DFT results

Crystal  Symmetry  Case  Functional  Remark  Result  experiment
SrNiRuSiGe  C2221  -  vdW-DF3-opt2  -  theoretical band-gap energy 0.00 eV  -
SrLa2PbO6  R-3  -  PBEsol  -  formation energy from the elements -2.56 eV atom⁻¹  -
MgGa3  Pm-3m  -  HSE06  -  average DOS within approximately ±0.2 eV of the Fermi level 0.301 states/eV per atom; mean Fermi velocity ⟨v_F⟩ 14.68 10⁵ m/s  -
AgMn2InTe4  I-42m  -  MS0  -  maximum local spin moment 4.341 μ_B  -
Mg2Be4S3Se3  P3m1  -  HISS+SOC  -  electron band mass 0.68 mₑ  -
MoCo2  Cmcm  -  r²SCAN  -  cell volume per atom 11.8 Å³ per atom  -
SrLa2S2F4  I4/mmm  -  optPBE-vdW  -  lowest zone-center optical phonon frequency (negative if imaginary) 70.61 cm^-1  -
Al3NAs2  I-4m2  -  PBEsol on HSE06 bands + SOC  -  mean mobility of electrons over crystal directions at room temperature 1403 cm2/V·s; μ_e in the basal plane at room temperature 1165 cm2/V·s; electron mobility along the c axis at room temperature 1879 cm2/V·s; p-type carrier mobility at room temperature (orientational average) 233.9 cm2/V·s; basal-plane μ_p at room temperature 295.7 cm2/V·s; out-of-plane (c-axis) hole mobility at room temperature 110.3 cm2/V·s  -
In4PTe3  Pm-3m  -  PET-OMAD-S (machine-learned potential)  -  θ_D from elastic constants 206.1 K  -
2H-SnS2  P-3m1  +1.2% shear strain between [0001] and [11-20]  PBEsol on HSE06 bands + SOC  -  mean mobility of electrons over crystal directions at room temperature 54.23 cm2/V·s  unstrained SnS2 (P-3m1): electron mobility 50 cm²/(V s) (single crystal)
TiSe2  Fd-3m  -  HSE06  -  lowest zone-center optical phonon frequency (negative if imaginary) -63.05 cm^-1  -
Hg3NBr3  Pm  -  HISS+SOC  -  theoretical lowest direct band-gap energy E_dir 1.839 eV; hole effective mass (harmonic mean over directions) 0.844 mₑ  -
LuCr2Si2  I4/mmm  -  PET-OMat-S (machine-learned potential)  -  cell volume per atom 15.5 Å³ per atom  -
WC-type NbN  P-6m2  +3% shear strain between [11-20] and [1-100]  SevenNet-l3i5 (machine-learned potential)  without LO-TO splitting  ω_max(Γ) 541 cm^-1  -
Mg4ZnSn  P4/mmm  -  PBEsol  -  bulk modulus B_0 42 GPa  -
Mg3ZnO4  Pm-3m  at 15 GPa  r²SCAN  -  cell volume per atom 8.7 Å³ per atom  -
BaPdO3  P63mc  -  TASK  -  electron band mass 1.95 mₑ  -
La3RuZn2  P4/mmm  -2.4% biaxial strain in the (001) plane  HSE06  -  cell volume per atom 24.9 Å³ per atom  -
TaAu  P4/mmm  3 + 3 superlattice  WC  -  theoretical band-gap energy 0.00 eV  -
MnCd3O4  Pmmm  -  r²SCAN  -  unit-cell parameter a 3.260 Å; unit cell dimension b 4.671 Å; lattice parameter c 6.575 Å; ρ 7.565 g/cm3; mean nearest-neighbor separation 2.281 Å  -
LiNi2Au9  P-3m1  -  r²SCAN  doubtful: the average over energy may be far from the value at the Fermi level itself, and can even change the other way  average DOS within approximately ±0.4 eV of the Fermi level 0.586 states/eV per atom  -
Mg3GeSe4  I-42m  -  r2SCAN+D3(BJ)  -  cell volume per atom 27.2 Å³ per atom  -
Ag2AuIn  P4/mmm  -  optPBE-vdW  -  lowest zone-center optical phonon frequency (negative if imaginary) 60.86 cm^-1  -
V3Ta2TiC6  P4mm  -  PBEsol  -  average DOS within approximately ±0.4 eV of the Fermi level 0.475 states/eV per atom; arithmetic mean of the Voigt and Reuss shear moduli 219.4 GPa; Hill Young's modulus E_H 534.0 GPa; elastic stiffness coefficient c11 608.1 GPa; elastic stiffness coefficient c12 217.6 GPa; elastic stiffness coefficient c13 131.5 GPa  -